DFT results

beta-Mn-type Mo3Al2C was studied in LDA, where its DOS within ~0.4 eV of EF equals 0.679 states/eV per atom.

An O atom occupying a N lattice site (O_N) (next to 4 Ga) in InGa3N2As2 in No. 160 (25% O-doped) was studied in GAM (remark: doubtful), where its net spin magnetization integrated over the cell equals 0.232 μB and its largest atomic spin magnetic moment equals 0.070 μB.

A neutral vacant Pt site (Va_Pt) (site 4 of 4) in Sr3YPt8 in No. 8 (cell size N_atoms = 36) was studied in HSE06, where its DOS within ~0.4 eV of EF equals 0.487 states/eV per atom.

Within r²SCAN+rVV10, Cr substituting for Ag in AgAlTe2 in I-42d (1 in 8) is found to have a net spin magnetization integrated over the cell of 5 μB and a largest atomic spin magnetic moment of 4.209 μB.

Within PBEsol, K2HfH6 in No. 189 is found to have a stiffness matrix element C33 of 124.3 GPa, a stiffness matrix element C44 of 19.07 GPa, a ν (Hill average) of 0.240, a longitudinal sound velocity vl (polycrystalline) of 4.303 km s⁻¹, a transverse sound velocity vt of the polycrystalline aggregate of 2.517 km s⁻¹ and a Debye temperature from elastic constants of 360.5 K.

The (100) surface of AgSn4Sb5 in No. 139 (t_film = 8.5 Å) was studied in HSE06, where its DOS within ~0.2 eV of EF equals 0.227 states/eV per atom.

Within PBEsol, a Bi atom occupying a Sn lattice site (Bi_Sn) (6-fold site) in Sn4SbP2 in No. 166 (1-in-16 replacement) is found to have a DOS within ~0.4 eV of EF of 0.355 states/eV per atom.

Within r2SCAN, a neutral O vacancy in BaRuPtO6 in P312 (27-atom cell) is found to have a DOS within ~0.4 eV of EF of 0.251 states/eV per atom, a spin polarization ratio near the Fermi energy of 69.45 %, a net spin magnetization integrated over the cell of 6 μB and a largest atomic spin magnetic moment of 1.451 μB.

A neutral H interstitial in Pu2O2S in P-3m1 (30-atom cell) was studied in PBEsol, where its max. displacement of host atoms equals 0.100 Å.

Within PBEsol, the neutral Li interstitial (Li_i) in TiSn2Pt2Se10 in No. 156 (45-atom supercell, elemental reference states) (remark: doubtful: it includes the strain energy of another functional's geometry) is found to have an E_f of -1.61 eV.

Within PBEsol, SrZn3 in No. 59 is found to have a DOS within ~0.4 eV of EF of 0.496 states/eV per atom.

Within PBEsol, LaAuZn2Si in No. 44 is found to have a Debye temperature from elastic constants of 291.6 K.

A neutral vacant I site (Va_I) (site 1 of 3) in Mg2BrI3 in No. 6 (cell size N_atoms = 24) was studied in HSE12, where its calculated largest Eg near the Fermi energy equals 2.275 eV, its calculated E_gap (HOMO-LUMO) equals 1.465 eV, its net spin magnetization integrated over the cell equals 1 μB and its largest atomic spin magnetic moment equals 0.043 μB.

ZrIr2Ni in No. 123 was studied in HSE06, where its heat of formation equals -0.70 eV per atom.

Within AM05, the (110) surface of Sr2Ca in I4/mmm (8.7 Å film) is found to have a DOS within ~0.2 eV of EF of 1.171 states/eV per atom.

Ca6S5 in No. 12 was studied in PBEsol (remark: doubtful: the gap is so narrow that the bands may be crossed or inverted), where its calculated VBM–CBM gap equals 0.09 eV.

Within HSE06, the neutral C self-interstitial (C_i) in Zr3Ta2WC6 in No. 1 (cell size N_atoms = 36) is found to have a DOS within ~0.4 eV of EF of 0.226 states/eV per atom.

A neutral vacant Ni site (Va_Ni) in Nb3Ni2 in No. 139 (cell size N_atoms = 25) was studied in r2SCAN, where its DOS within ~0.4 eV of EF equals 0.938 states/eV per atom.

Within OFR2, Ti7Nb3Ga3Sb3 in No. 189 (remark: doubtful: the average over energy may be far from the value at the Fermi level itself, and can even change the other way) is found to have a DOS within ~0.4 eV of EF of 0.833 states/eV per atom.

Within PBEsol, a (001) thin film of Ti3Zn2O (slab thickness of about 8 Å, indexed in the ordered cell, Ti atoms nearest the surface replaced with Cr) is found to have a net spin moment of 0.21 μB per atom.

Within PBEsol, a Cr atom occupying a Mg lattice site (Cr_Mg) in zinc blende magnesium selenide (3.7% Cr-doped) is found to have a net spin magnetization integrated over the cell of 4.001 μB and a largest atomic spin magnetic moment of 3.505 μB.

Within vdW-DF-cx, a neutral Se vacancy (site 1 of 4) in TaPt2S2Se4 in P3m1 (36-atom cell) is found to have a DOS within ~0.4 eV of EF of 0.340 states/eV per atom.

A neutral H interstitial in InAl5As5Sb in Cm (36-atom cell, from the pure elements) was studied in LDA (remark: doubtful: it includes the strain energy of another functional's geometry), where its E_f equals 1.01 eV.

Within HISS, the (110) surface of CuInSn in F-43m (17.8 Å film) (remark: doubtful: it includes the strain energy of another functional's geometry) is found to have a surface energy σ of 0.63 J/m².